DFT results

Pb5SSe2Te2 [R3m] by DFT (PBEsol) => shear modulus (VRH average) 29.01 GPa, modulus of elasticity (Hill average) 73.16 GPa, VRH Poisson's ratio 0.261, polycrystalline longitudinal sound velocity 3.292 km s⁻¹, S-wave velocity of the polycrystalline material 1.873 km s⁻¹